First-principles data

* La₃AgSiSe₇ (space group P6₃, #173), Zr_La center, in the growth that favours it most: r2SCAN with HSE06 band edges ΔH_f (E_F = E_VBM + E_g/2) 1.26 eV
* ordered PbZr₀.₅Ti₀.₅O₃ (space group R3m, #160), Ruᵢ center, in the growth that favours it most: r2SCAN with HSE06 band edges (remark: further charges may be stable) ΔH_f (E_F = E_VBM + E_g/2) 2.64 eV
* BaBe₂Si₂O₇ (space group Pmn2₁, #31), Oᵢ center, in the growth that favours it most: r2SCAN with HSE06 band edges ΔH_f (E_F = E_VBM + E_g/2) 2.62 eV
* stillwellite-type barium borophosphate, Oᵢ center, in the growth that favours it most: r2SCAN with HSE06 band edges ΔH_f (E_F = E_VBM + E_g/2) 1.06 eV
* In₂AlSb₃ (space group I4̄m2, #119), Mg_Al center, in the growth that favours it most: r2SCAN+rVV10 with HSE06 band edges ΔH_f (E_F = E_VBM + E_g/2) 0.15 eV
* calcium monophosphide (space group P6̄2m, #189), V_Ca center, site 3g at 0.64 0 0.5, in the growth that favours it most: r2SCAN with HSE06 band edges (remark: further charges may be stable) ΔH_f (E_F = E_VBM + E_g/2) 1.75 eV
* SrCa₅S₆ (space group C2/m, #12), Li_Ca center, site 4g at 0 0.33 0, in the growth that favours it most: r2SCAN with HSE06 band edges ΔH_f (E_F = E_VBM + E_g/2) 0.18 eV
* reidite (ZrSiO4) (space group I41/a), Al on Si's site, in the growth that favours it most: r2SCAN with HSE06 band edges ΔH_f (E_F = E_VBM + E_g/2) -0.28 eV
* MgCdO2 (space group R3m), interstitial Mg, in the growth that favours it most: r2SCAN with HSE06 band edges (remark: further charges may be stable) ΔH_f (E_F = E_VBM + E_g/2) 0.56 eV
* ordered Cd₀.₈Zn₀.₂Se (space group R3m, #160), Cd_Zn center, in the growth that favours it most: r2SCAN+rVV10 with HSE06 band edges (remark: Its formation energy is below zero at every Fermi level, so either the crystal takes up this defect in bulk, or a competing phase that would limit it isn't listed) ΔH_f (E_F = E_VBM + E_g/2) -0.24 eV
* Na₂HgO₂ (space group I4/mmm, #139), Hᵢ center, in the growth that favours it most: r2SCAN with HSE06 band edges (remark: further charges may be stable) ΔH_f (E_F = E_VBM + E_g/2) 0.72 eV
* BeAl₂SiN₄ (space group I4̄2m, #121), C_N center, in the growth that favours it most: r2SCAN with HSE06 band edges ΔH_f (E_F = E_VBM + E_g/2) 2.52 eV